r2SCAN+rVV10 with PBEsol's Born charges and ε∞ gives a BaZrO3-based perovskite alloy with 1 Sc on the Zr sublattice and 1 F on the O sublattice per 8 formula units (minimum-energy configuration among those sampled, fully optimized, Pm symmetry, a ≤ b ≤ c in pseudocubic notation, monodomain, clamped-cell response at 0 K) (remark: not checked against measurements; the cell is polar, so this may be a frozen ferroelectric's response; its symmetry isn't settled) a dielectric constant along c between fields of ±1 MV/cm of 44.9, an induced polarization at 1 MV/cm in the stiffer direction along the c axis of 3.88 μC cm⁻², a stored energy density at 1 MV/cm along c (stiffer field polarity) of 1.92 J/cm³, an induced polarization at 1 MV/cm in the softer direction along the c axis of 3.90 μC cm⁻² and a dielectric energy storage density at 1 MV/cm along the more polarizable of the +c and −c directions of 1.94 J/cm³.
DFT (PBEsol) gives Sr4Ti3O10 in the Ruddlesden-Popper structure with 2 substitutional Ba on the Sr sublattice per 2-formula-unit cell (lowest arrangement found, stress-free, space group Cm, the ideal Ruddlesden-Popper cell's axes a ≤ b, single domain at 0 K and fixed strain) (remark: the same calculation in r2SCAN+rVV10 missed its lab check; functionals disagree on whether it's polar; seems to include a switch that may be irreversible; the cell is polar, so this may be a frozen ferroelectric's response) a secant permittivity along b between ±1 MV/cm of 189, an induced polarization ΔP_b at 1 MV/cm (E ∥ b, polarity with the weaker response) of 12.35 μC cm⁻², an energy stored per unit volume in a 1 MV/cm field along the stiffer of the ±b directions of 4.52 J/cm³, a field-induced polarization at 1 MV/cm along b in the softer sense of 21.02 μC cm⁻² and an energy storage density at 1 MV/cm along b, in the softer direction of 4.48 J/cm³.
r2SCAN+rVV10 with PBEsol's Born charges and ε∞ predicts that La/K co-doped perovskite BaZrO3 (1 La_Ba + 1 K_Ba per 8 f.u.) (lowest-energy configuration found, zero stress, SG P-4m2, pseudocubic a ≤ b ≤ c, single-domain, 0 K, strain held fixed) (remark: not checked against measurements) has a secant permittivity along b between ±1 MV/cm of 47.3, a ΔP_b from 0 to 1 MV/cm (E ∥ b) of 4.10 μC cm⁻² and a dielectric energy density at an applied field of 1 MV/cm in the b direction of 2.05 J/cm³.
DFT (PBEsol) predicts that perovskite SrTiO3 with 6 Nd for Sr and 6 Al for Ti in 8 formula units (one quasi-random cell, stress-free, space group Amm2, pseudocubic axes a ≤ b ≤ c, single domain at 0 K and fixed strain) (remark: not checked against measurements; omits the quantum motion that keeps real SrTiO3 non-polar) has a large-signal ε_r (E ∥ a, ±1 MV/cm) of 33.0, an a-axis polarisation induced by a field of 1 MV/cm of 2.83 μC cm⁻² and a capacitive energy density at an a-axis electric field of 1 MV/cm of 1.41 J/cm³.